Simulation summary

hafnium niobium boride HfNbB4 in Immm, orthorhombic
functional: DFT-r2SCAN
remark: doubtful: it includes the strain energy of another functional's geometry
energy of mixing ΔE_mix (reference states: HfB2 and NbB2, both in space group P6/mmm): -10.27 meV per atom